Relaxed structures from a DFT study of a free-standing (100) film of 7 cation layers cut from rock salt (Fm-3m) MgO; 3×3 cell, bare, doped with 1 Zn for Mg per 79 Å² cell

They can include metastable forms, forms that only their symmetry keeps from distorting, and reference structures, such as a clean host or a free molecule. Many lattices were held, and may come from another functional. Learned potentials proposed many of the starting structures, and made any amorphous part.

A film (62 Mg, 63 O and 1 Zn atoms), relaxed in r2SCAN+rVV10:
126
Lattice="8.8817 0 0 0 8.8817 0 0 0 26.6" pbc="T T F"
Mg 1.48 1.472 7.036
Mg 4.441 1.472 7.036
Mg 7.401 1.472 7.036
O 0 2.953 6.993
O 2.96 2.953 6.993
O 5.921 2.953 6.993
Mg 1.48 4.433 7.036
Mg 4.441 4.433 7.036
Mg 7.401 4.433 7.036
O 0 5.913 6.993
O 2.96 5.913 6.993
O 5.921 5.913 6.993
Mg 1.48 7.393 7.036
Mg 4.441 7.393 7.036
Mg 7.401 7.393 7.036
O 0 8.874 6.993
O 2.96 8.874 6.993
O 5.921 8.874 6.993
O 1.48 1.472 9.114
O 4.441 1.472 9.114
O 7.401 1.472 9.114
Mg 0 2.952 9.107
Mg 2.96 2.952 9.107
Mg 5.921 2.952 9.107
O 1.48 4.433 9.114
O 4.441 4.433 9.114
O 7.401 4.433 9.114
Mg 0 5.913 9.107
Mg 2.96 5.913 9.107
Mg 5.921 5.913 9.107
O 1.48 7.393 9.114
O 4.441 7.393 9.114
O 7.401 7.393 9.114
Mg 0 8.873 9.107
Mg 2.96 8.873 9.107
Mg 5.921 8.873 9.107
Mg 1.48 1.472 11.206
Mg 4.441 1.472 11.206
Mg 7.401 1.472 11.206
O 0 2.952 11.205
O 2.96 2.952 11.205
O 5.921 2.952 11.205
Mg 1.48 4.433 11.206
Mg 4.44 4.433 11.206
Mg 7.401 4.433 11.206
O 0 5.913 11.205
O 2.96 5.913 11.205
O 5.921 5.913 11.205
Mg 1.48 7.394 11.206
Mg 4.441 7.394 11.206
Mg 7.401 7.394 11.206
O 0 8.874 11.205
O 2.96 8.874 11.205
O 5.921 8.874 11.205
O 1.481 1.472 13.299
O 4.44 1.472 13.299
O 7.401 1.472 13.299
Mg 0.001 2.952 13.298
Mg 2.96 2.953 13.299
Mg 5.92 2.952 13.298
O 1.48 4.433 13.299
O 4.44 4.433 13.299
O 7.401 4.433 13.297
Mg 0.001 5.914 13.298
Mg 2.96 5.913 13.299
Mg 5.92 5.914 13.298
O 1.481 7.394 13.299
O 4.44 7.394 13.299
O 7.401 7.394 13.299
Mg 0 8.874 13.299
Mg 2.96 8.874 13.299
Mg 5.921 8.874 13.299
Mg 1.48 1.473 15.392
Mg 4.441 1.473 15.392
Mg 7.401 1.473 15.392
O 0.001 2.952 15.39
O 2.96 2.953 15.394
O 5.92 2.952 15.39
Mg 1.48 4.433 15.392
Mg 4.441 4.433 15.392
Mg 7.401 4.433 15.38
O 0.001 5.915 15.39
O 2.96 5.913 15.394
O 5.92 5.915 15.39
Mg 1.48 7.393 15.392
Mg 4.441 7.393 15.392
Mg 7.401 7.393 15.392
O -0.001 8.874 15.394
O 2.96 8.874 15.393
O 5.922 8.874 15.394
O 7.401 4.433 17.449
O 1.48 1.472 17.485
O 4.441 1.472 17.485
O 7.401 1.475 17.487
Mg 2.96 2.954 17.493
Mg 5.924 2.956 17.491
Mg 8.879 2.956 17.491
O 1.478 4.433 17.487
O 4.443 4.433 17.487
Mg 2.96 5.912 17.493
Mg 5.924 5.911 17.491
Mg 8.879 5.911 17.491
O 1.48 7.394 17.485
O 4.441 7.394 17.485
O 7.401 7.392 17.487
Mg 2.96 8.874 17.487
Mg 5.922 8.874 17.493
Mg 8.881 8.874 17.493
Mg 1.486 1.467 19.563
Mg 4.435 1.467 19.563
Mg 7.401 1.477 19.568
O 0.01 2.943 19.607
O 5.91 2.943 19.607
O 2.96 2.952 19.607
Mg 1.476 4.433 19.568
Mg 4.445 4.433 19.568
Zn 7.401 4.434 19.572
O 0.01 5.924 19.607
O 2.96 5.915 19.607
O 5.91 5.924 19.607
Mg 1.486 7.4 19.563
Mg 4.435 7.4 19.563
Mg 7.401 7.39 19.568
O 0.001 8.874 19.607
O 2.96 8.874 19.605
O 5.92 8.874 19.607

A film (62 Mg, 63 O and 1 Zn atoms), relaxed in r2SCAN+rVV10:
126
Lattice="8.8817 0 0 0 8.8817 0 0 0 26.7" pbc="T T F"
O 0.004 0.002 7.018
O 2.964 0.002 7.018
O 5.925 0.002 7.018
O 0.004 2.963 7.018
O 2.964 2.963 7.018
O 5.925 2.963 7.018
O 0.004 5.924 7.018
O 2.964 5.924 7.018
O 5.925 5.924 7.018
Mg 1.484 1.483 7.062
Mg 4.445 1.483 7.062
Mg 7.405 1.483 7.062
Mg 1.484 4.443 7.062
Mg 4.445 4.443 7.062
Mg 7.405 4.443 7.062
Mg 1.484 7.404 7.062
Mg 4.445 7.404 7.062
Mg 7.405 7.404 7.062
Mg 0.004 0.003 9.133
Mg 2.964 0.002 9.132
Mg 5.925 0.002 9.133
O 1.484 1.483 9.14
O 4.445 1.483 9.14
O 7.405 1.483 9.14
Mg 0.004 2.963 9.133
Mg 2.964 2.963 9.133
Mg 5.925 2.963 9.133
O 1.484 4.443 9.14
O 4.445 4.443 9.14
O 7.405 4.443 9.14
Mg 0.004 5.923 9.133
Mg 2.964 5.923 9.133
Mg 5.925 5.923 9.133
O 1.484 7.404 9.14
O 4.445 7.404 9.14
O 7.405 7.404 9.14
O 0.004 0.002 11.23
O 2.964 0.002 11.228
O 5.925 0.002 11.23
Mg 1.483 1.484 11.23
Mg 4.446 1.484 11.23
Mg 7.405 1.483 11.232
O 0.003 2.963 11.23
O 2.964 2.963 11.23
O 5.925 2.963 11.23
Mg 1.484 4.443 11.232
Mg 4.445 4.443 11.232
Mg 7.405 4.443 11.231
O 0.003 5.923 11.23
O 2.964 5.923 11.23
O 5.925 5.923 11.23
Mg 1.483 7.403 11.23
Mg 4.446 7.403 11.23
Mg 7.405 7.404 11.232
Mg 0.004 0.002 13.325
Mg 2.964 0.002 13.313
Mg 5.924 0.002 13.325
O 1.483 1.483 13.323
O 4.445 1.483 13.323
O 7.405 1.482 13.325
Mg 0.004 2.962 13.325
Mg 2.964 2.962 13.325
Mg 5.924 2.962 13.325
O 1.484 4.443 13.325
O 4.444 4.443 13.326
O 7.405 4.443 13.323
Mg 0.004 5.924 13.325
Mg 2.964 5.924 13.325
Mg 5.924 5.923 13.325
O 1.483 7.403 13.323
O 4.445 7.403 13.323
O 7.405 7.404 13.325
O 0.005 0.002 15.421
O 2.964 0.002 15.394
O 5.922 0.002 15.421
Mg 1.485 1.48 15.42
Mg 4.442 1.48 15.42
Mg 7.404 1.483 15.419
O 0.002 2.963 15.418
O 2.964 2.96 15.421
O 5.925 2.963 15.418
Mg 1.483 4.443 15.419
Mg 4.445 4.443 15.419
Mg 7.405 4.443 15.414
O 0.002 5.922 15.418
O 2.964 5.925 15.421
O 5.925 5.922 15.418
Mg 1.485 7.405 15.42
Mg 4.442 7.405 15.42
Mg 7.404 7.403 15.419
Mg 0.004 0.002 17.517
Zn 2.963 0.001 17.532
Mg 5.923 0.001 17.517
O 1.464 1.501 17.512
O 4.462 1.501 17.512
O 7.404 1.483 17.51
Mg 2.963 2.961 17.517
Mg 5.93 2.968 17.517
Mg 8.878 2.968 17.517
O 1.482 4.442 17.51
O 4.445 4.442 17.51
O 7.404 4.442 17.511
Mg 2.963 5.924 17.517
Mg 5.93 5.917 17.517
Mg 8.878 5.917 17.517
O 1.464 7.384 17.512
O 4.462 7.384 17.512
O 7.404 7.402 17.51
O 0.003 0.001 19.629
O 5.922 0.001 19.629
Mg 1.482 1.482 19.59
Mg 4.444 1.482 19.59
Mg 7.404 1.482 19.587
O 0.001 2.963 19.635
O 2.963 2.961 19.629
O 5.925 2.963 19.635
Mg 1.482 4.442 19.587
Mg 4.444 4.442 19.587
Mg 7.404 4.442 19.597
O 0.001 5.921 19.635
O 2.963 5.924 19.629
O 5.925 5.921 19.635
Mg 1.482 7.402 19.59
Mg 4.444 7.402 19.59
Mg 7.404 7.402 19.587
O 2.962 0.001 19.682

A film (62 Mg, 63 O and 1 Zn atoms), relaxed in r2SCAN+rVV10:
126
Lattice="8.8817 0 0 0 8.8817 0 0 0 26.6" pbc="T T F"
O 2.957 0.012 6.99
O 5.917 0.012 6.99
O 8.878 0.012 6.99
Mg 1.476 1.492 7.034
Mg 4.437 1.492 7.034
Mg 7.397 1.492 7.033
O 2.957 2.973 6.99
O 5.917 2.972 6.99
O 8.878 2.972 6.99
Mg 1.475 4.452 7.032
Mg 4.438 4.452 7.032
Mg 7.397 4.453 7.034
O 2.957 5.933 6.987
O 5.917 5.933 6.99
O 8.878 5.933 6.99
Mg 1.475 7.415 7.032
Mg 4.438 7.414 7.032
Mg 7.397 7.413 7.034
Mg 2.957 0.012 9.106
Mg 5.917 0.012 9.105
Mg 8.878 0.012 9.105
O 1.477 1.493 9.113
O 4.436 1.493 9.113
O 7.398 1.493 9.11
Mg 2.957 2.974 9.106
Mg 5.917 2.973 9.105
Mg 8.878 2.973 9.105
O 1.476 4.452 9.11
O 4.438 4.452 9.11
O 7.398 4.454 9.113
Mg 2.957 5.934 9.094
Mg 5.917 5.934 9.106
Mg 8.878 5.934 9.106
O 1.476 7.415 9.11
O 4.438 7.414 9.11
O 7.398 7.413 9.113
O 2.957 0.011 11.206
O 5.918 0.014 11.203
O 8.877 0.014 11.203
Mg 1.476 1.493 11.207
Mg 4.437 1.493 11.207
Mg 7.397 1.493 11.201
O 2.957 2.975 11.206
O 5.918 2.972 11.203
O 8.877 2.972 11.203
Mg 1.477 4.454 11.206
Mg 4.436 4.454 11.206
Mg 7.397 4.453 11.207
O 2.957 5.934 11.176
O 5.915 5.934 11.206
O 8.88 5.934 11.206
Mg 1.477 7.413 11.206
Mg 4.436 7.414 11.206
Mg 7.397 7.415 11.207
Mg 2.956 0.011 13.3
Mg 5.923 0.019 13.3
Mg 8.872 0.019 13.3
O 1.475 1.493 13.3
O 4.438 1.493 13.3
O 7.397 1.493 13.3
Mg 2.957 2.974 13.3
Mg 5.923 2.967 13.3
Mg 8.872 2.967 13.3
O 1.457 4.434 13.3
O 4.456 4.434 13.3
O 7.397 4.453 13.3
Zn 2.957 5.933 13.3
Mg 5.916 5.934 13.3
Mg 8.879 5.934 13.3
O 1.457 7.433 13.3
O 4.456 7.433 13.3
O 7.397 7.415 13.3
O 2.956 0.011 15.394
O 5.918 0.014 15.397
O 8.876 0.014 15.397
Mg 1.476 1.493 15.393
Mg 4.437 1.493 15.393
Mg 7.397 1.493 15.399
O 2.956 2.975 15.394
O 5.918 2.972 15.397
O 8.876 2.972 15.397
Mg 1.477 4.454 15.394
Mg 4.436 4.454 15.394
Mg 7.397 4.453 15.393
O 2.956 5.934 15.424
O 5.915 5.934 15.394
O 8.879 5.934 15.394
Mg 1.477 7.413 15.394
Mg 4.436 7.413 15.394
Mg 7.397 7.415 15.393
Mg 2.956 0.012 17.494
Mg 5.917 0.012 17.495
Mg 8.878 0.012 17.495
O 1.477 1.493 17.487
O 4.436 1.493 17.487
O 7.397 1.493 17.489
Mg 2.956 2.974 17.494
Mg 5.917 2.973 17.495
Mg 8.878 2.973 17.495
O 1.475 4.453 17.49
O 4.437 4.452 17.49
O 7.397 4.454 17.487
Mg 2.956 5.934 17.506
Mg 5.916 5.934 17.494
Mg 8.878 5.934 17.494
O 1.475 7.415 17.49
O 4.437 7.414 17.49
O 7.397 7.413 17.487
O 2.956 0.012 19.61
O 5.917 0.012 19.61
O 8.877 0.012 19.61
Mg 1.476 1.492 19.566
Mg 4.436 1.492 19.566
Mg 7.397 1.492 19.567
O 2.956 2.972 19.61
O 5.917 2.972 19.61
O 8.877 2.972 19.61
Mg 1.475 4.452 19.568
Mg 4.437 4.452 19.568
Mg 7.397 4.453 19.566
O 2.956 5.933 19.613
O 5.917 5.933 19.61
O 8.877 5.933 19.61
Mg 1.475 7.415 19.568
Mg 4.437 7.415 19.568
Mg 7.397 7.413 19.566
